{"compound": "AuSr2", "space_group": "Pnnm", "system": "(010) in-plane biaxial strain of +2.4%", "method": "HSE", "calculated band-gap energy [eV]": 0.0}
{"compound": "IrMn3Hf2", "space_group": "R-3m", "system": "(11-20) in-plane biaxial strain of -3%", "method": "PBEsol+DMFT", "remark": "not the ground state", "calculated band-gap energy [eV]": 0.0}
{"compound": "AlGaNSb", "space_group": "R3m", "method": "HSE", "calculated band-gap energy [eV]": 0.0}
{"compound": "ZrAuZn2", "space_group": "P4/mmm", "method": "DFT-LDA", "calculated band-gap energy [eV]": 0.0}
{"compound": "ordered PbS0.8Te0.2", "space_group": "R-3m", "system": "(11-20) in-plane biaxial strain of -2%", "method": "r²SCAN", "calculated band-gap energy [eV]": 0.5}
{"compound": "AlCuZn2", "space_group": "Cmmm", "method": "r²SCAN", "calculated band-gap energy [eV]": 0.0}
{"compound": "Zr2HfSc9", "space_group": "Immm", "method": "vdW-DF-C09", "calculated band-gap energy [eV]": 0.0}
{"compound": "Ag2GeTeO6", "space_group": "R3", "system": "on the lattice of Ag2SiTeO6", "method": "RS-DDH+SOC", "calculated band-gap energy [eV]": 2.9}
{"compound": "MgTl2SiTe4", "space_group": "I-42m", "system": "-1.5% uniaxial strain along [100]", "method": "DD-r²SCANH", "calculated band-gap energy [eV]": 1.4}
{"compound": "LaPbO2Br", "space_group": "I4mm", "system": "+2% biaxial strain in the (001) plane, other dimensions held", "method": "WC", "calculated band-gap energy [eV]": 2.7}
{"compound": "Al2La2Sc", "space_group": "Cmmm", "method": "HSE", "calculated band-gap energy [eV]": 0.0}
{"compound": "Cd3MnO4", "space_group": "Pmmm", "system": "using the MgCd3O4 cell parameters", "method": "GGA-PBEsol", "calculated band-gap energy [eV]": 0.0}
{"compound": "NiMgO2", "space_group": "Pmmm", "system": "-4.5% strain along [001], no Poisson relaxation", "method": "DD-RSH-CAM", "calculated band-gap energy [eV]": 5.7}
{"compound": "MoPt", "space_group": "P21/m", "method": "HSE", "calculated band-gap energy [eV]": 0.0}
{"compound": "ordered Sc0.25In0.25Al0.5N", "space_group": "P-4m2", "method": "HSE", "calculated band-gap energy [eV]": 3.1}
{"compound": "FeAsS", "space_group": "P21/c", "system": "at p = 4.5 GPa", "experiment": "FeAsS (P21/c) at ambient pressure: band gap 0.78 eV", "method": "HSE", "calculated band-gap energy [eV]": 1.5}